Simulation summary

LDA gives a neutral Te-site vacancy (VTe) (3-fold site) in Sn2Te3 (R-3m) (35 atoms/cell) a density of states within about 0.4 eV of the Fermi energy of 0.509 states/eV per atom.
HSE06 predicts that a substitutional S impurity at the N site (SN) in Y4CNSe2 (P2/m) (on 1 of 4 sublattice sites) has a density of states within about 0.4 eV of the Fermi energy of 0.239 states/eV per atom.
r2SCAN predicts that Ga2Au8Mg (P-1) has a density of states within about 0.4 eV of the Fermi energy of 0.252 states/eV per atom.
PBEsol gives NaCl-type CdS a computed energy of the lowest unoccupied state relative to the highest occupied state of 0.125 eV.
HSE06 gives Al2SbP (P-4m2) a G_VRH of 40.50 GPa, an E_VRH of 102.0 GPa, an excess enthalpy over a mechanical mixture of F-43m AlP and F-43m AlSb of 78.37 meV per atom, a Poisson's ratio (Hill) of 0.260, a vL (polycrystal) of 5.978 km s⁻¹ and a shear sound speed (polycrystalline) of 3.406 km s⁻¹.
r2SCAN gives the (1 0 0) Cu2GeSe2Te surface (Imm2) (d_slab = 8.1 Å) a VBM depth below vacuum of 4.98 eV.
PBEsol predicts that the (100) surface of Cs2AgAuCl6 (I4/mmm) (14.4 Å film) has a VBM depth below vacuum of 6.11 eV.
PET-OMat-S (machine-learned potential) predicts that NiCo2Fe (P4mm) (remark: without LO-TO splitting) has an ω_max(Γ) of 275 cm-1.